Formula & Theory & Remark & Barrier height from the separately adsorbed reactants [eV] \\
\hline
elementary step CH$_{3}$C(O)$_{2}$CHC(C)O* + O* → CH$_{3}$C(O)$_{2}$CC(C)O* + OH* on Mo(110) & rev-vdW-DF2 & this method missed its lab check & 2.10 \\
reaction Ru(C2H5)Cp(CO)2* + O* → Ru(CH3CH)Cp(CO)2* + OH* on Ru(0001) & RPBE//rev-vdW-DF2 & - & 1.48 \\
elementary step CCHCH$_{2}$CCCH$_{2}$CHC* + O* → CCHCH$_{2}$CCCHCHC* + OH* on Rh(211) & rev-vdW-DF2 & this method missed its lab check & 0.94 \\